{"compound": "monoclinic Mn₅CP₂", "space_group": "#12", "method": "r²SCAN+rVV10", "volume [Å³ per atom]": 11.1}
{"compound": "orthorhombic Rh₃SbTe₅", "space_group": "#31", "method": "r²SCAN+rVV10", "volume [Å³ per atom]": 23.5}